We ran r2SCAN ΔSCF on r2SCAN+rVV10 geometries on a C atom (bonded to H and 2 C; one of 5 alike) of intact adsorbed aniline on pristine α-Al₂O₃(0001) (adsorption density 0.73 nm⁻²) and found that its core-level C 1s binding energy (from the vacuum level of the adsorbate-free surface, calibrated to one measured line) is 290.72 eV.

We ran r2SCAN ΔSCF on r2SCAN+rVV10 geometries on a C atom (in C2H5O; bonded to 3 H and C) of reacted Si(OEt)4 (split into C6H15O3Si (on O) and C2H5O (on Si)) on SiO₂ (amorphous, dried, strained and exposed Si, free OH: 1.4/nm²) (adsorption density 0.69 nm⁻²) (remark: its lab check passed, but had no case like this; one small patch, and a learned potential made the glass; the surface is metastable, as it has a lower form; other products may be lower) and found that its core-level C 1s binding energy (from the vacuum level of the adsorbate-free surface, calibrated to one measured line) is 290.61 eV.

We ran RPBE ΔSCF on r2SCAN+rVV10 geometries on a C atom (in C6H18HfN3; bonded to 3 H and N; C-N 1.44 Å) of the adsorbed product of the step Hf(NMe2)4 → Hf(NMe2)3* + NMe2* on pristine Ru(0001) (adsorption density 0.99 nm⁻²) (remark: its lab check passed, but had no case like this; the product may have lower forms; the hole is probably overscreened in this small cell; a charge-transfer final state, so the main line may lie higher) and found that its core-level C 1s binding energy (from the Fermi level, calibrated to one measured line) is 285.69 eV.

When a C atom (bonded to 3 H and C) of intact adsorbed SiMe3(OEt) on pristine Mo(110) (adsorption density 0.89 nm⁻²) is calculated with r2SCAN ΔSCF on r2SCAN+rVV10 geometries (remark: its lab check passed, but had no case like this), the core-level C 1s binding energy (from the Fermi level, calibrated to one measured line) is 285.23 eV.